At the DFT-r2SCAN level, half-Heusler TiCoSb (F-43m) shows a density of 7.57 g/cm^3, an energy above the convex hull of competing phases of -280 meV/atom and an E$_{coh}$ per atom of 4.64 eV per atom.
According to DFT-HSE06, NaCaBi (F-43m) has a calculated band gap E$_g$ of 1.61 eV.
According to r2SCAN+rVV10, Na2GeBr4 (Cmmm) has a net spin moment of 0.00 μB/atom.
At the the RPA on formation and cohesion (on PBEsol's orbitals) level, YCu$_2$As$_2$ (P-3m1) shows an atomisation energy per atom within the random phase approximation (RPA) of 3.90 eV per atom.